Q: What does transition-state theory on optB88-vdW//r2SCAN+rVV10 (no better than guessing on published processes) give for the initial uptake of HfCl4 with no inhibitor on bare Cu(111) versus α-cristobalite SiO2(101) with 4.9 OCH3 per nm² (precursor at 10 Pa) (remark: r2SCAN+rVV10 missed its lab check on sticking probabilities; first steps on ideal surfaces, not a film's selectivity; the limits are for a further step that takes 1 s or no time; this approach missed its lab check on selectivity; uptake on methoxylated cristobalite may be too high)?
A: The lower limit of log10 of the uptake rate on Cu(111) over that on methoxylated cristobalite (150 °C) is 2.7, the lower limit of log10 of the uptake rate on Cu(111) over that on methoxylated cristobalite (250 °C) is 0.2, the lower limit of log10 of the uptake rate on Cu(111) over that on methoxylated cristobalite (350 °C) is -1.4, the upper limit of log10 of the uptake rate on Cu(111) over that on methoxylated cristobalite (150 °C) is 25.1, the upper limit of log10 of the uptake rate on Cu(111) over that on methoxylated cristobalite (250 °C) is 23.9 and the upper limit of log10 of the uptake rate on Cu(111) over that on methoxylated cristobalite (350 °C) is 23.1.